| Crystal | Space group | Method | Remark | Result |
|---|---|---|---|---|
| InGaTeO6 | P42nm | G0W0 with the Wannier-Mott model (from r2SCAN) | with the binding by the Wannier-Mott model | computed optical gap by G0W0 and the Bethe-Salpeter equation 3.10 eV; energy of the lowest direct exciton by G0W0 and the Bethe-Salpeter equation 3.10 eV |
| 4H SiC (10-10) covered by AlN (10-10), lattice match 2 | - | r2SCAN+rVV10 | - | work of separation 2.67 J/m²; shortest distance across 1.77 Å; interface dipole -0.299 eV |
| BaS (100) covered by Ti5Te4 (110) | - | r2SCAN+rVV10 | this method failed a lab check: work of separation | work of separation 0.448 J/m² |
| P63/mmc Ta2GaC(0001) on P63/mmc Sr(10-10) | - | r2SCAN+rVV10 | - | work of separation 2.55 J/m²; shortest distance across 2.98 Å; contact potential 1.86 eV |
| P63/mmc Li3P(0001) on P63/mmc SrCuAs(0001) | - | r2SCAN+rVV10 with HSE06 band edges | - | valence offset (film less substrate) -1.41 eV; conduction offset (film less substrate) -0.645 eV |
| BeZn2P2 | I-42d | r²SCAN | - | strain at the best match to Si(001) that keeps its symmetry 2.0 %; strain at the best simple match to Si(001) that keeps its symmetry 2.0 %; strain at the best simple match to Si(001) 2.0 % |
| P-3m1 MgI2(0001) on Fm-3m SnF3(111) | - | r2SCAN+rVV10 with HSE06 band edges | - | valence offset (film less substrate) 0.742 eV; conduction offset (film less substrate) 0.909 eV |
| Fm-3m Al(100) on Pm-3m KZnF3(100) | - | r2SCAN+rVV10 | - | shortest distance across 2.20 Å; interface dipole 0.389 eV |
| Y0.6Si0.4O1.7 on 4H-SiC | - | r2SCAN with hybrid band edges | a learned potential made the glass; this method failed a lab check: barrier for electrons | electron barrier 1.33 eV |
| hexagonal WN | P-6m2 | r²SCAN | - | net magnetic moment 0.00 μB/atom |
| Ti3Se4 (10-10) deposited on CaO (100) | - | r2SCAN+rVV10 with HSE06 band edges | this method failed a lab check: a barrier's change between two metals on one substrate | electron barrier 1.27 eV; hole barrier 4.04 eV |
| ThO2 (110) grown on AlP (110) | - | r2SCAN+rVV10 with HSE06 band edges | - | valence offset (film less substrate) -3.05 eV; conduction offset (film less substrate) 0.715 eV |